Computed values

formula & symmetry & case & functional & remark & result \\
\hline
trigonal BaSrS2O8 & P-3m1, #164 & - & optB86b-vdW & doubtful: it includes the strain energy of another functional's geometry & formation energy -2.38 eV per atom \\
barium vanadium sulfide & - & slab cut parallel to the (110) plane, about 11 Å thick, with tellurium in place of the outermost sulfur & SOGGA & - & work function 3.84 eV \\
trigonal MgCd4Hg3S8 & P3m1, #156 & neutral V_{Cd} center (site 2 of 4), 48 atoms per supercell & HSE06 & doubtful: the moment doesn't fit the electron count, so bands are partly filled on this k-mesh & calculated widest gap near the Fermi level 1.087 eV; calculated gap between filled and empty levels 0.000 eV; net spin moment of the cell 1 μB; largest spin moment on one atom 0.414 μB \\
Sr4Zr4O11 & P1 & Ta substituting for Zr (site 4 of 4), 1 in 8 & BLYP & doubtful: it includes the strain energy of another functional's geometry & substitution energy 2.38 eV \\
rhombohedral KLaSSe (11-20) surface & R3m, #160 & d_slab = 10.8 Å & HSE06 & - & calculated smallest direct gap 2.823 eV \\
orthorhombic Cu5Sn (1 0 0) surface & Cmmm, #65 & d_slab = 5.7 Å & PET-OMat-S (machine-learned potential) & - & surface energy 1.19 J/m² \\
tetragonal BaSr4Ca & P4/mmm, #123 & - & r2SCAN+SOC & doubtful: it includes the strain energy of another functional's geometry & formation energy 0.01 eV per atom \\
monoclinic CdHg3ZnS5 & Cm, #8 & neutral H_{i} center, 30-atom supercell, referenced to the pure elements & PET-OMat-S+D3(BJ) (machine-learned potential) & - & formation energy 0.61 eV \\